First-principles data

compound; space group; case; functional; remark; substitution energy [eV]
Ra₂ScPtO₆; Fm3̄m, no. 225; iridium substitutional on platinum, sublattice concentration 1/4; hybrid DFT (HSE06); doubtful: it includes the strain energy of another functional's geometry; -3.16
stannite-type Cu₂ZnGeSe₄; -; tin substitutional on selenium, sublattice concentration 1/16; hybrid DFT (HSE06); doubtful: it includes the strain energy of another functional's geometry; 2.62
PdNb₂Te₆; -; tin substitutional on niobium in a sheet, sublattice concentration 1/6; hybrid DFT (HSE06); doubtful: it includes the strain energy of another functional's geometry; 2.76
HgZn₃Se₂Te₂; R3m, no. 160; indium substitutional on zinc (site 2 of 3), sublattice concentration 1/12; r²SCAN+rVV10; doubtful: it includes the strain energy of another functional's geometry; 0.93
Y₄CuSn₈; Pmm2, no. 25; lanthanum substitutional on yttrium (site 2 of 4), sublattice concentration 1/8; PET-OMAD-S (machine-learned potential); -; 0.26
Hf2Sn2S3Se5; P3m1; Br substituting for Se (site 3 of 5), 1 in 15; DFT (r2SCAN); doubtful: it includes the strain energy of another functional's geometry; 0.12
FeZrBr₆; C2/m, no. 12; chromium substitutional on iron, sublattice concentration 1/4; r²SCAN+rVV10; doubtful: it includes the strain energy of another functional's geometry; -0.34
In3Al5P6As2; Pm; Hg substituting for In (site 2 of 3), 1 in 6; r²SCAN+rVV10; doubtful: it includes the strain energy of another functional's geometry; 1.83
tetradymite-type Sb2SeTe2; R-3m; Ge substituting for Te, 1 in 14; r²SCAN+D3(BJ); -; 1.56
CdInSbTe; R3m, no. 160; bismuth substitutional on antimony, sublattice concentration 1/7; DFT-LDA; doubtful: it includes the strain energy of another functional's geometry; 0.29
PtN₂; Pa3̄, no. 205; rhodium substitutional on platinum, sublattice concentration 1/16; PET-OMat-S (machine-learned potential); -; -0.39
Al₈C₃N₄; R3̄m, no. 166; tin substitutional on aluminum (next to 1 C and 3 N), sublattice concentration 1/24; hybrid DFT (HSE06); doubtful; 2.87
NbTe3; -; Zr substituting for Nb in a sheet, 1 in 8; PET-OMat-S (machine-learned potential); -; -0.84
VNi₂Ga; Fm3̄m, no. 225; tungsten substitutional on vanadium, sublattice concentration 1/8; DFT (PBEsol); -; 1.02
super-Cmcm InSb; -; germanium substitutional on antimony (6-fold site), sublattice concentration 1/12; hybrid DFT (HSE06); doubtful; 0.71
In₃Ga₅TeSe₇; P3m1, no. 156; mercury substitutional on gallium (site 3 of 5), sublattice concentration 1/15; rVV10; -; 0.95
post-titanite CaGe₂O₅; -; tellurium substitutional on germanium (6-fold site), sublattice concentration 1/8; DFT (PBEsol); -; 3.89
LaPd₂Sb₂; Cmme, no. 67; hafnium substitutional on lanthanum, sublattice concentration 1/6; PET-MAD-S 1.6 (machine-learned potential); -; 3.62
LiLaGe₂; Pnma, no. 62; aluminum substitutional on germanium (4-fold site), sublattice concentration 1/16; DFT (r2SCAN); -; 0.69
BaPtGaSn₂; I4mm, no. 107; europium substitutional on barium, sublattice concentration 1/5; MACE-MPA-0 (machine-learned potential); -; 0.24
diamond cubic Sn; -; substitutional beryllium, sublattice concentration 1/32; hybrid DFT (HSE06); doubtful; 1.36
δ-Pd2Al3; P-3m1; Ag substituting for Pd, 1 in 18; vdW-DF-cx; doubtful: it includes the strain energy of another functional's geometry; 1.68
Hf₄ZrS₁₀; P3̄m1, no. 164; tin substitutional on hafnium (site 2 of 2), sublattice concentration 1/12; r²SCAN+D3(BJ); -; 4.39
NbRhAs₂; Pnma, no. 62; gold substitutional on rhodium, sublattice concentration 1/8; WC; doubtful: it includes the strain energy of another functional's geometry; 1.21